DFT results

HSE06 on r2SCAN geometries gives InGaZnO$_{4}$:Ge (R3m, 11.1% substitution on the Zn site, [Ge] = 1.4×10²¹ cm⁻³) (crystalline, separate Ga and Zn layers, periodic dopants (q = 0), undoped r2SCAN cell, w/o SOC) (remark: this method missed its lab check) a c-axis optical effective mass of the undoped host at the same electron density in the rigid-band approximation of 1.05 m_0 and a m*$_{opt}$ ⊥ c (undoped host, rigid bands, same n) of 0.514 m_0. PBE0-D3(BJ)//ωB97X-D3(BJ) predicts that gaseous SO2Cl2 (name: sulfuryl chloride) (remark: this method's mean absolute error is over its lab check's limit) has an electron affinity E(optimized neutral) − E(optimized anion) of 2.80 eV. B3LYP-D4/C-PCM gives aqueous-phase Si–N bond cleavage by H2O, aided by ethylenediamine, in the SiN_x model cluster SiF$_{3}$-N(SiH$_{3}$)$_{2}$ (3 additional explicit water molecules, 1 M etchant, associative mechanism) (remark: this method missed its lab check; ωB97M-V's Si-N barriers are far below those from measured etch rates) an increase in Gibbs energy at 25 °C across the pair of points setting the barrier in ωB97M-V of 49.1 kJ mol⁻¹. PBE0-D3(BJ) gives the gas-phase reaction AlMe2I → AlMeI + Me (remark: not checked against measurements) a bond dissociation energy at 298 K (as an enthalpy) of 326.2 kJ mol⁻¹ and an entropy of reaction at 298 K and 1 bar of 149 J/(mol K). PBEsol predicts that interstitial boron in hcp Ti (lowest-energy state along the hop path) (remark: this method missed its lab check) has a relaxation volume of 9.6 Å³. r2SCAN + transition-state theory gives interstitial H in amorphous InGaZnO4 of low density (4.75 g/cm³) (168-atom sample no. 4) (remark: a learned potential made the glass; the activation energy is too high, to judge by measurements) a log10 of the effective defect diffusivity in cm²/s at 100 °C, Fermi level at the conduction band minimum, including trapping at charge -1 of -19.0, a log10 of the effective defect diffusivity in cm²/s at 200 °C, Fermi level at the conduction band minimum, including trapping at charge -1 of -15.3, a log10 of the effective defect diffusivity in cm²/s at 300 °C, Fermi level at the conduction band minimum, including trapping at charge -1 of -12.9 and a log10 of the effective defect diffusivity in cm²/s at 400 °C, Fermi level at the conduction band minimum, including trapping at charge -1 of -11.2. transition-state theory on rev-vdW-DF2//r2SCAN+rVV10 gives H2O adsorbed on a full inhibitor layer of butanethiol (bound by BuSH + OH* → C4H9S* + H2O; 2.7 per nm²) on a-TiO$_{2}$ with a surface OH coverage of 4.1 per nm² (surface cell area 1.46 nm², p = 10 Pa) (remark: r2SCAN+rVV10 missed its lab check on layers' densities and losses; one patch of a glass that a learned potential made) a log10 of the equilibrium fractional coverage by the intact molecule at 250 °C, ignoring reactions of -4.9. r2SCAN on r2SCAN+rVV10 geometries predicts that Al substituting for Hf at a (011)-oriented head-to-tail 90° domain wall in ferroelectric orthorhombic HfO$_{2}$ (Pca21) (b–c exchange twin via (a,c,b), q = -1, defect at x = 0, y = 0, z = 0 in the non-polar parent cell, areal defect density on the wall 1/(74 Å²)) (remark: not checked against measurements; the periodic cell distorts the wall's potential step; the wall slides freely from some places; uncorrected for its images' field, which can attract the wall) has a binding energy between defect and domain wall, E$_{b}$ > 0 for attraction of 0.294 eV. RPBE//rev-vdW-DF2 gives the step in which adsorbed Al(CH₃)₃ and adsorbed RuCl₂(CO)₃ react to give adsorbed Al(CH₃)₃Cl and adsorbed RuCl(CO)₃ on Al-terminated RuAl(100) (remark: no saddle, as the path falls straight to the products) an energy of the highest point on the proposed path relative to the reactants adsorbed separately of 0.24 eV. transition-state theory on ωB97M(2)//PBE0-D3(BJ) predicts that the gas-phase reaction Bi(OiPr)3 + NH3 → Bi(NH2)(OiPr)2 + iPrOH (remark: not checked against measurements; the barrier from the reactants' complex may be much higher) has a base-10 logarithm of the per-molecule reaction rate in s⁻¹ at 200 °C and p(co-reactant) = 100 Pa of -2.9, a base-10 logarithm of the per-molecule reaction rate in s⁻¹ at 300 °C and p(co-reactant) = 100 Pa of -1.9 and a base-10 logarithm of the per-molecule reaction rate in s⁻¹ at 400 °C and p(co-reactant) = 100 Pa of -1.2. r2SCAN+rVV10 predicts that P42/nmc tetragonal Hf$_{0.5}$Zr$_{0.5}$O$_{2}$, Sr on 3.12% of cation sites, compensating O vacancies on 1.56% of O sites (epitaxially strained to the (111) plane of the polar phase at +2% biaxial strain, in its own lowest-energy orientation, single Zr$_{16}$Hf$_{15}$SrO$_{63}$ SQS) (remark: the tetragonal cell is distorted, and is tetragonal only on average) has a density ρ of 7.972 g/cm^3 and an effective polar-mode frequency of 217 cm⁻¹. r2SCAN+rVV10 predicts that P42/nmc tetragonal ZrO$_{2}$, Gd on 12.5% of cation sites, compensating O vacancies on 3.12% of O sites (epitaxially strained to the (001) plane of the polar phase at -2% biaxial strain, in its own lowest-energy orientation, single Zr$_{28}$Gd$_{4}$O$_{62}$ SQS) has a density ρ of 6.419 g/cm^3 and an effective polar-mode frequency of 246 cm⁻¹.